Relaxed structures from a DFT study of a free-standing 0.44 nm diameter [111] nanowire of RuAl (Pm-3m); 6 atoms per repeat

They can include metastable forms, forms that only their symmetry keeps from distorting, and reference structures, such as a clean host or a free molecule. Many lattices were held, and may come from another functional.

A wire (3 Al and 3 Ru atoms, spin-polarized), relaxed in r2SCAN:
6
Lattice="5.1668 0 0 0 13.8 0 0 -6.9 11.9512" pbc="T F F"
Al 2.583 3.45 4.4
Ru 0 3.45 4.907
Ru 1.722 2.525 6.51
Ru 3.445 4.375 6.51
Al 4.305 2.085 6.763
Al 0.862 4.815 6.763
